Calculated properties

Task: estimate the r²SCAN+rVV10 result for NaBaBi (P6̄2m).
Answer: magnetic moment 0.0 μB per atom

Q: What does r²SCAN+rVV10 give for Hg3Br5Cl (Cmc21)?
A: The shear modulus is 6 GPa and the Young's modulus E is 15 GPa.

Task: estimate the r²SCAN+U result for VSO₄ (Cmcm).
Answer: magnetic moment 0.0 μB per atom

Q: What does r²SCAN+rVV10 give for Be₂ZnP₂ (Ibam) (spin-unpolarized)?
A: The density ρ is 3.15 g/cc and the cohesive energy is 3.56 eV/atom.